DFT results

Q: What does RPBE//rev-vdW-DF2 give for the reaction CH$_3$* + O* → CH$_2$* + OH* on the Mo(111) surface?
A: The E$_{act}$ vs. separately adsorbed reactants is 0.98 eV.

Q: What does r²SCAN+rVV10 give for the etch step (*Si)(*SiH)2SiCl + HCl(g) → (*SiH)2SiCl2 + *SiH (HCl breaking the Si-Si back bond) on Si(110):H (1 H per top Si) (simulation cell of 1.25 nm²) (remark: its k-points omit Γ, so the gap may be too wide)?
A: The E$_{HOMO}$ − E$_{vac}$ of the slab before reaction is -5.47 eV and the energy of the lowest unoccupied state of the initial slab, referenced to vacuum is -3.39 eV.

Task: estimate the r2SCAN result for the Frank partial of vacancy type in BN [F-43m] (Burgers vector 1/3⟨111⟩, line along ⟨110⟩, fault plane (111), lowest core structure found, dipole array with cores 12 Å apart) (remark: not checked against measurements).
Answer: (ΔV/V$_{bulk}$)_min of the atomic Voronoi cells at the N core -9.1 % and upper limit of the per-atom Voronoi volume change with respect to the perfect crystal, N core 25.2 %

Task: estimate the unimolecular rate theory on ωB97M(2)//PBE0-D3(BJ) result for gaseous Al(hfac)(CH3)2 (10 Pa in 100 Pa of N2, hfac: hexafluoroacetylacetonate) (remark: the same calculation in ωB97M-V missed its lab check on main-group rates; faster routes may be missing).
Answer: log k upper limit (base 10, k in s⁻¹) for total one-step unimolecular decomposition at 100 °C -18.7, log k upper limit (base 10, k in s⁻¹) for total one-step unimolecular decomposition at 200 °C -10.9, log k upper limit (base 10, k in s⁻¹) for total one-step unimolecular decomposition at 300 °C -5.8, log k upper limit (base 10, k in s⁻¹) for total one-step unimolecular decomposition at 400 °C -2.2 and temperature for an upper-limit total one-step unimolecular decomposition rate of 0.01 s⁻¹ 410 °C